DFT-LDA predicts that AlGa6AsSb6 (space group R3m) has a DOS within ~0.4 eV of E_F of 0.050 states/eV per atom.

HSE06 hybrid DFT gives SnAg2BeS4 (space group I-4) a heat of formation of -0.53 eV per atom.

HSE06 hybrid DFT gives a neutral Mo vacancy (V(Mo)) (site 4 of 4) in Cr3Mo5N8 (space group Pmm2) (32-atom cell) a DOS within ~0.4 eV of E_F of 0.185 states/eV per atom, a degree of spin polarisation around E_F of 36.99 %, a net μ_spin per cell of 9.825 μ_B and a largest atomic spin magnetic moment of 2.535 μ_B.

vdW-DF2 gives the (010) surface plane of SnGe5 (space group P2_1/m) (8.2 Å film, hydrogen-capped) an electron affinity (EA) of 4.16 eV.

DFT (PBEsol) gives a neutral Ga vacancy (4-fold site) in La2Ag4ZnGa3 (space group P-4m2) (30-atom cell, from the pure elements) an energy of formation of 1.42 eV.

N12 predicts that the (010) surface of In4AlP4Sb (space group Imm2) (8.4 Å film) (remark: doubtful: it includes the strain energy of another functional's geometry) has a surface energy per unit area of 0.53 J/m2.

AM05 gives the (100) surface plane of triclinic WCuO4 (4.6 Å film) (remark: not the ground state) a DOS within ~0.2 eV of E_F of 0.881 states/eV per atom and a largest atomic spin magnetic moment of 0.001 μ_B.

DFT-LDA gives the (0001) surface plane of NiMgO3 (space group R-3) (4.5 Å film) a calculated minimum direct band gap of 1.311 eV.

r2SCAN meta-GGA gives the (010) surface of Ru2Co2NiAl5 (space group Amm2) (8.1 Å film) a magnetization M of 0.14 μB/atom.

r²SCAN+rVV10 gives the (110) surface of Ga2V2O7 (space group C2/m) (4.9 Å film) a valence band maximum below the vacuum level of 4.96 eV.

optB86b-vdW gives Mg15NaC24 (space group Cm) (remark: doubtful: the moment doesn't fit the electron count, so bands are partly filled on this k-mesh) a largest atomic spin magnetic moment of 0.052 μ_B.

r2SCAN meta-GGA predicts that a (100) surface slab of Ag8Au3 (about 9 Å thick ({510} on the underlying cubic axes), with Pd for the outermost Ag) has a DOS within ~0.2 eV of E_F of 0.291 states/eV per atom.

r²SCAN+rVV10 gives the (110) surface plane of Sc4AsSe4 (space group I4/m) (18.0 Å film) a DOS within ~0.2 eV of E_F of 0.355 states/eV per atom.

r²SCAN+D3(BJ)-ATM gives Ta substituting for Mg in MgCu2O3 (space group Pmmn) (1 in 8) (remark: doubtful: it includes the strain energy of another functional's geometry) a ΔE_sub of -0.76 eV.

SevenNet-0+D3(BJ) (machine-learned potential) gives the (11-20) surface plane of AlInAsSb (space group R3m) (8.6 Å film) a surface energy per unit area of 0.57 J/m2.

DFT (PBEsol) gives the (100) surface plane of SnInPd3 (space group C2/m) (4.9 Å film) a surface energy per unit area of 1.03 J/m2.

r²SCAN+D4 gives the (100) surface of Cd2SeTe (space group P4/nmm) (8.3 Å film) (remark: doubtful: it includes the strain energy of another functional's geometry) a surface energy per unit area of 0.25 J/m2.

DFT (PBEsol) gives AlNi3La2Ge4 (space group P-4m2) a C33 of 168.6 GPa, a C44 of 61.34 GPa and a Voigt-Reuss-Hill Poisson ratio ν_VRH of 0.299.

r2SCAN meta-GGA predicts that a neutral Rb vacancy in RbAlC2O6 (space group R-3) (40-atom cell) has a net μ_spin per cell of 1 μ_B and a largest atomic spin magnetic moment of 0.049 μ_B.

r²SCAN+rVV10 predicts that a 2D sheet of NiPt3O8 (space group R-3m) (1 layer) has a heat of formation of -0.59 eV per atom.

DFT (PBEsol) predicts that Ni-site Al (Al(Ni)) (site 1 of 5) in Ni5Fe3 (space group R3m) (5% Al) has a lattice constant a of 2.463 angstrom, a c of 48.98 angstrom, an average of the 12 shortest interatomic distances from the doping site of 2.501 angstrom and a relative change in mean atomic volume of 0.373 %.

r2SCAN meta-GGA predicts that Ag-site Cd (Cd(Ag)) (13-fold site) in Ag7Pd2 (space group P-62m) (1 in 21) has a DOS within ~0.4 eV of E_F of 0.293 states/eV per atom.

PET-OMat-S (machine-learned potential) gives Fe12CoNiPt2 (space group I4/mmm) a θ_D from the mean sound velocity of 356.3 K.

PET-OMAD-S (machine-learned potential) gives Al3PdSc3Si2 (space group P-62m) a C44 of 81.26 GPa, a Voigt-Reuss-Hill Poisson ratio ν_VRH of 0.247, a polycrystalline longitudinal sound velocity of 6.749 km s⁻¹, a v_t (polycrystal) of 3.912 km s⁻¹ and a θ_D from the mean sound velocity of 504.5 K.

PET-OMAD-S (machine-learned potential) gives WYN3 (space group Cmcm) a V/N of 13.4 Å3/atom.

PBEsol+DMFT gives Co5In2Ni (space group Cm) a max. long-lived d moment (PM state) of 1.177 μ_B, a largest instantaneous d-shell magnetic moment of 1.741 μ_B and a quasiparticle mass enhancement factor m*/m_b of 2.689.

PBEsol+SOC gives Pa-site Nb (Nb(Pa)) in PaO2 (space group Fm-3m) (1 in 8) a DOS within ~0.4 eV of E_F of 0.875 states/eV per atom.

HSE06 hybrid DFT predicts that a neutral Ca-on-Pd antisite (Ca(Pd)) in Pd2Ca3As4 (space group C2/m) (36-atom cell) has a DOS within ~0.4 eV of E_F of 0.200 states/eV per atom.

r²SCAN+rVV10 gives B substituting for N (site 1 of 5) in Ti3Cr3CN5 (space group P3m1) (1 in 20) (remark: not the ground state) a ΔE_sub of 2.81 eV.

HSE06 hybrid DFT predicts that the (11-20) surface plane of PdCs2TeO6 (space group P-3m1) (12.8 Å film) has a calculated minimum direct band gap of 3.547 eV.

r2SCAN meta-GGA predicts that the (100) surface of BeHg3S4 (space group I-42m) (5.6 Å film) has a valence band maximum below the vacuum level of 6.32 eV.

r2SCAN meta-GGA gives Ti-site Ta (Ta(Ti)) in GaIrTiMg (space group F-43m) (1 in 16) a lattice constant a of 6.208 angstrom, an average of the 8 shortest interatomic distances from the doping site of 2.707 angstrom and a relative change in mean atomic volume of 0.275 %.